DFT results

clean (0001) face of Al2O3 in the alpha phase, surface Al atom (bonded to 6 O; 0.7 Å below the adsorbate-free surface's top heavy atom) beside the adsorbed product of the step Hf(NEtMe)4 → Hf(NEtMe)3* + NEtMe*, adsorption density 0.73 nm⁻²
functional: PBEsol ΔSCF on r2SCAN+rVV10 geometries
remark: its lab check passed, but had no case like this; the product may have lower forms
Al 2p3/2 chemical shift referenced to the substrate's own Al 2p3/2 line: -0.10 eV

bare RuAl (110) substrate, surface Al atom (bonded to 6 Ru and 2 Al, and to O of the adsorbate; 0.1 Å above the adsorbate-free surface's top heavy atom) beside intact adsorbed CF3COOH, adsorption density 1.00 nm⁻²
functional: PBEsol ΔSCF on r2SCAN+rVV10 geometries
remark: its lab check passed, but had no case like this
Al 2p3/2 chemical shift referenced to the substrate's own Al 2p3/2 line: 0.65 eV

NH2/H-terminated AlN(10-10) (one NH2 on each top-layer Al, one H on each top-layer N), Al atom (in C3H9AlNO; bonded to O and N, and to 2 N of the surface) of the adsorbed product of the step N-AlMe(OiPr)* + NH3 → N-Al(NH2)(OiPr)* + CH4 (earlier: AlMe2(OiPr) monomer binds at N-H and loses Me as CH4), adsorption density 1.08 nm⁻²
functional: PBEsol ΔSCF on r2SCAN+rVV10 geometries
remark: not checked against measurements; the product may have lower forms
Al 2p3/2 core-level binding energy shift ΔEB referenced to Al bonded to O and 2 C in the free Al(CH3)2(OiPr) molecule: -1.88 eV

bare (100)-oriented silicon surface with asymmetric dimers in a primitive (2×2) pattern, Al atom (in CH3AlCl; bonded to C and Cl, and to 2 Si of the surface) of reacted AlMe2Cl (split into CH3AlCl (on Si) and CH3 (on Si)), adsorption density 0.85 nm⁻²
functional: HSE06 ΔSCF on r2SCAN+rVV10 geometries
remark: not checked against measurements; other products may be lower
ΔBE(Al 2p3/2) vs. Al bonded to 2 C and Cl in AlMe2Cl(g): -2.61 eV

bare NiAl (110) substrate, surface Al atom (bonded to 6 Ni and 2 Al, and to O of the adsorbate; 0.2 Å above the adsorbate-free surface's top heavy atom) beside reacted MoOCl4 (split into Cl3MoO (on Al and Ni) and Cl (on Al and Ni)), adsorption density 1.08 nm⁻²
functional: RPBE ΔSCF on r2SCAN+rVV10 geometries
remark: its lab check passed, but had no case like this; other products may be lower
Al 2p3/2 chemical shift referenced to the substrate's own Al 2p3/2 line: 0.49 eV

silylated SiO2 (α-cristobalite, (101) face) with 2.4 –OSi(CH₃)₃ and 2.4 residual OH per nm², Al atom (bonded to 3 Cl, and to O of the surface) of intact adsorbed AlCl3, adsorption density 0.61 nm⁻²
functional: PBEsol ΔSCF on r2SCAN+rVV10 geometries
remark: not checked against measurements; one of several forms of this termination
Al 2p3/2 binding energy shift relative to Al bonded to 3 Cl in gas-phase AlCl3: -2.38 eV

pristine (-111) facet of m-HfO2, Al atom (bonded to 3 C, and to O of the surface) of intact adsorbed AlEt3, adsorption density 0.76 nm⁻²
functional: r2SCAN ΔSCF on r2SCAN+rVV10 geometries
remark: not checked against measurements
Al 2p3/2 core-level shift (CLS) referenced to Al with 3 bonded C neighbors in the isolated AlEt3 molecule: -1.52 eV
initial-state part of the Al 2p3/2 shift (relative to Al bonded to 3 C in gaseous AlEt3): -0.24 eV
final-state (screening) part of the Al 2p3/2 shift (relative to Al bonded to 3 C in gaseous AlEt3): -1.28 eV